Computed values

transition-state theory on rev-vdW-DF2//r2SCAN+rVV10 (no better than guessing on published processes) predicts that the initial uptake of HfCl4 after the inhibitor 1,2,4-triazole (100 Pa; a layer with a one-molecule gap in each cell wherever it stays) on bare W(110) versus amorphous SiO2 with 4.1 OH per nm² (precursor at 10 Pa) (remark: this method missed its lab check on sticking probabilities; first steps on ideal surfaces, not a film's selectivity; one patch of a glass that a learned potential made; the slab has a lower form; this approach missed its lab check on selectivity; uptake on W(110) may be too high) has a log10 of the uptake rate on W(110) over that on SiO2 (150 °C) of 0.1, a log10 of the uptake rate on W(110) over that on SiO2 (250 °C) of 0.4 and a log10 of the uptake rate on W(110) over that on SiO2 (350 °C) of 1.0.